Simulation summary

Compound  Symmetry  Case  Method  Surface energy [J/m²]
orthorhombic Zr2O  Pbcn, No. 60  (121) facet  r²SCAN  1.74
Sc3Hf3N5  Cm  (10-1) surface  r²SCAN  1.61
monoclinic Ag2TeO4  C2/c, No. 15  (001) facet  r²SCAN  0.63
orthorhombic Tb3Au3Ga8  Immm, No. 71  (130) facet  r²SCAN  0.98
Be2PbSiP4  I-4  (105) surface  r²SCAN  0.88
V3O5  P2/c  (310) surface  r2SCAN+U+rVV10  1.49
tetragonal Ag2MgGeTe4  I-4, No. 82  (103) facet  r²SCAN  0.36
hexagonal ZrTiAl  P63/mmc, No. 194  (21-30) facet  r²SCAN  2.08
tetragonal InSb2Se  P4/mmm, No. 123  (110) facet  PBEsol  0.27
orthorhombic Cs2WO4  Pnma, No. 62  (210) facet  r2SCAN+rVV10  0.36
ZrPt8  I4/mmm  (301) surface  r²SCAN  1.81
monoclinic Cu2GeSe3  Cc, No. 9  (010) facet  r²SCAN  0.43